Computed values

With r2SCAN, we obtain for ScGa3O6 (Cm) a magnetic moment of 0.0 μB per atom.